## Cd2ZnSTe2 [P3m1], vanadium replacing Zn, 1 out of 4
RPBE results
remark: doubtful: the moment doesn't fit the electron count, so bands are partly filled on this k-mesh
net spin moment of the cell: 2.889 μB
largest spin moment on one atom: 2.635 μB

## Li4BaSe2I2 [P4/mmm], Bi replacing Se, 1 out of 8
PBE results
net spin moment of the cell: 1 μB
largest spin moment on one atom: 0.241 μB

## anatase-type SnO2 [I41/amd], P substituting for O, 1 in 20
PBEsol results
net spin moment of the cell: 1 μB
largest spin moment on one atom: 0.436 μB

## MoVSeTe3 [P3m1], neutral V vacancy, 24-atom cell
LDA results
remark: doubtful
net spin moment of the cell: 0.000 μB

## GaInN2 [P3m1], neutral In monovacancy, 36-atom host supercell
PBEsol results
net spin moment of the cell: 3 μB
largest spin moment on one atom: 0.509 μB

## ZnInAlO4 [Imma], Cd replacing In, 1 out of 4
r2SCAN+rVV10 results
net spin moment of the cell: 1 μB
largest spin moment on one atom: 0.162 μB

## ReSTe [I-4m2], neutral Re-on-S antisite, 24-atom host supercell
r2SCAN results
net spin moment of the cell: 3.003 μB
largest spin moment on one atom: 2.514 μB

## Cs6Cl5Br [Cmmm], neutral Cl monovacancy (site 1 of 3), 24-atom host supercell
PBEsol results
remark: doubtful
net spin moment of the cell: 1 μB

## tetragonal PbTiO3, In replacing Pb, 25% In doping
PBEsol results
net spin moment of the cell: 0.968 μB
largest spin moment on one atom: 0.383 μB

## rhombohedral LaAlO3, Cd replacing Al, 1 out of 8
AM05 results
net spin moment of the cell: 0.998 μB
largest spin moment on one atom: 0.106 μB

## Ga6N5P [Cm], neutral Ga monovacancy (site 2 of 6), 24-atom host supercell
LDA results
remark: doubtful: the moment doesn't fit the electron count, so bands are partly filled on this k-mesh
net spin moment of the cell: 1.959 μB
largest spin moment on one atom: 0.408 μB

## CsI3 [Pnma], Ba replacing Cs, 25% Ba doping
revPBE results
net spin moment of the cell: 1 μB
largest spin moment on one atom: 0.202 μB